First-principles data

Calculations on La2Pt3InAl4 (P-4m2) with DFT-r2SCAN yield an absorption of a small sphere in water (400 to 700 nm) of 22 μm²/μm³ and an absorption of a small sphere in water (700 to 1350 nm) of 5.9 μm²/μm³.
Calculations on the Ba-Tl compound BaTl3 (Cmcm) with DFT-r2SCAN yield an absorption of a small sphere in water (400 to 700 nm) of 17 μm²/μm³ and an absorption of a small sphere in water (700 to 1350 nm) of 3.6 μm²/μm³.
Calculations on the Ca-Au-In-Ga compound CaAu4InGa2 (R-3m) with DFT-r2SCAN yield an absorption of a small sphere in water (400 to 700 nm) of 12 μm²/μm³ and an absorption of a small sphere in water (700 to 1350 nm) of 2.8 μm²/μm³.
With DFT-r2SCAN, we obtain for the Hf-Ta-Al compound Hf3TaAl8 (R3m) an absorption of a small sphere in water (400 to 700 nm) of 11 μm²/μm³ and an absorption of a small sphere in water (700 to 1350 nm) of 4.3 μm²/μm³.
Calculations on Y3Ni3Si (yttrium nickel silicide) (C2/m) with DFT-r2SCAN yield an absorption of a small sphere in water (400 to 700 nm) of 20 μm²/μm³ and an absorption of a small sphere in water (700 to 1350 nm) of 5.8 μm²/μm³.
With DFT-r2SCAN, we obtain for the Sc-Mg-Pt compound Sc5MgPt4 (P4/mmm) an absorption of a small sphere in water (400 to 700 nm) of 29 μm²/μm³ and an absorption of a small sphere in water (700 to 1350 nm) of 6.2 μm²/μm³.
Calculations on the Rh-Ga compound Rh2Ga (I4/mmm) with DFT-r2SCAN yield an absorption of a small sphere in water (400 to 700 nm) of 16 μm²/μm³ and an absorption of a small sphere in water (700 to 1350 nm) of 4.5 μm²/μm³.
Calculations on TaTeS (P21/m) with r²SCAN+rVV10 yield an absorption of a small sphere in water (400 to 700 nm) of 14 μm²/μm³ and an absorption of a small sphere in water (700 to 1350 nm) of 6.9 μm²/μm³.